Formula  Space group  System  lab value  Functional  Enthalpy of formation [eV per atom]
Cs2 Cu1 Hg2 O4  C2/c  -  -  r²SCAN+rVV10  -0.89
Al1 K1 Se2  I-42d  -  -  r²SCAN+rVV10  -1.29
hashemite (BaCrO4)  -  -  formation enthalpy -1428 kJ/mol (298 K)  r²SCAN+U  -2.51
Cs2 Sn1 Te4 Zn1  I-42m  -  -  r²SCAN  -0.80
K1 Mo1 O6 Re1  F-43m  -  -  r²SCAN  -2.02
Br6 Cs2 Mo1  I4/mmm  -  -  r²SCAN+rVV10  -1.39
Cu4 Mn1 Te4  I-42m  -  -  r²SCAN  -0.18
H1 N1 V2  I4_1/amd  -  -  r²SCAN  -0.85
Cs6 I3 P1  R-3c  -  -  r²SCAN+rVV10  -1.15
Cs4ZrSe4  P-421c  no spin  -  PBE  -1.32
Co8 K5 S10  P1  -  -  r²SCAN  -0.80
K1 Li1 S1  P4/nmm  -  -  r²SCANh  -1.45